## SnAl₂BaS₆ [C2/c, No. 15], at T = 600 K
r2SCAN+rVV10 results
phononic part of the thermal conductivity: 1.1 W/m·K
lattice contribution to thermal conductivity in the isotopically pure limit: 1.1 W/m·K
polycrystalline lattice thermal conductivity (100 nm grain size): 0.90 W/m·K
lattice component of thermal diffusivity: 0.66 mm²/s
heat capacity at constant volume (Cv): 1.70 MJ/(m³ K)
heat-capacity-weighted mean anharmonic linewidth relative to frequency (%): 4.6

## Co₃ZnF₈ [C222, No. 21], at T = 300 K
r2SCAN+U results
phononic part of the thermal conductivity: 4.3 W/m·K
lattice contribution to thermal conductivity in the isotopically pure limit: 4.3 W/m·K
polycrystalline lattice thermal conductivity (100 nm grain size): 3.3 W/m·K
lattice component of thermal diffusivity: 1.6 mm²/s
heat capacity at constant volume (Cv): 2.72 MJ/(m³ K)
heat-capacity-weighted mean anharmonic linewidth relative to frequency (%): 3.4